We ran PET-OMat-S+D3(BJ) (machine-learned potential) on Cu2CdGeS4 (space group I-42m) and found that its C44 is 36.38 GPa, its Poisson's ratio (Voigt–Reuss–Hill average) is 0.352, its polycrystalline P-wave velocity is 4.912 km/s, its transverse sound velocity v_t of the polycrystalline aggregate is 2.348 km/s and its Debye characteristic temperature from elastic data is 292.2 K.
When Ni2HfGe2 (space group I4/mmm) is calculated with AM05, the density of states within about 0.4 eV of the Fermi energy is 0.604 states/eV per atom.
When ordered Sb2S0.5Te2.5 (space group No. 6) is calculated with r2SCAN+D3(BJ), the cell parameter a is 7.313 angstrom, the b-axis lattice constant is 4.224 angstrom, the c lattice constant is 10.48 angstrom and the angle β between the conventional lattice vectors a and c is 102.9 °.
We ran PBEsol on Ba5Au2Bi (space group No. 69) and found that its calculated energy gap between occupied and unoccupied states is 0.000 eV.
We ran HSE06 on Sr2BeP2 (space group Cmc21) (remark: doubtful) and found that its calculated band gap is 0.30 eV.
We ran TM on Sr2MnPt3Si4 (space group No. 115) and found that its formation energy from the elements is -0.77 eV/atom.
We ran rSCAN on the (100) surface of CsPO2H2 (space group Pnma) (12.7 Å film) (remark: doubtful: it includes the strain energy of another functional's geometry) and found that its surface energy is 0.15 J m⁻².
When CuCoAl (space group No. 189) is calculated with LDA, the density of states within about 0.4 eV of the Fermi energy is 0.750 states/eV per atom, the spin polarization ratio near the Fermi energy is -29.02 % and the highest spin moment of any atom is 0.825 μ_B.
We ran PBEsol on NbNiSi(0 0 1) (space group No. 62) (d_slab = 14.0 Å) and found that its density of states within about 0.2 eV of the Fermi energy is 0.789 states/eV per atom.
When Rb2CoS2 (space group No. 72) is calculated with r2SCAN (remark: not the ground state), the highest spin moment of any atom is 2.440 μ_B.
We ran PBEsol on Zr2Nb2Pd(1 0 1) (space group No. 139) (d_slab = 9.8 Å) and found that its density of states within about 0.2 eV of the Fermi energy is 1.054 states/eV per atom.
When an antimony atom occupying a cadmium lattice site (Sb_{Cd}) (next to 4 Te) in ordered CdS0.25Te0.75 (space group No. 25) (on 1 of 16 sublattice sites) is calculated with HSE06 (remark: doubtful: the run may have ended in a false, metastable or unconverged electronic or spin state), the calculated maximum bandgap in the neighbourhood of the Fermi energy is 0.913 eV and the highest spin moment of any atom is 0.038 μ_B.
When a sulfur atom occupying a selenium lattice site (S_{Se}) (next to 3 Cd and 3 Pb) in Pb4CdSe2Te3 (space group No. 8) (on 1 of 6 sublattice sites) is calculated with PET-OMat-S (machine-learned potential), the energy of substitution is 0.14 eV.
When a neutral magnesium-on-sodium antisite defect (Mg_{Na}) (site 3 of 4) in Na4MgSi2Se6 (space group No. 5) (26-atom simulation cell, with respect to the elemental phases) is calculated with r2SCAN, the formation energy E_f is 2.04 eV.
When a neutral lead-on-palladium antisite defect (Pb_{Pd}) in PbPdO2 (space group No. 74) (32-atom simulation cell, with respect to the elemental phases) is calculated with MS-PBEl (remark: doubtful: it includes the strain energy of another functional's geometry), the formation energy E_f is 0.78 eV.
When the (010) surface of CrFe2Rh3 (space group Cmmm) (11.2 Å film) is calculated with PBEsol (remark: doubtful), the total magnetic moment per atom is 1.11 μ_B/atom.